Calculated properties

r²SCAN gives DyCu4Zn2 intermetallic in I4/mmm a modulus of rigidity of 43 GPa and a modulus of elasticity in tension of 114 GPa.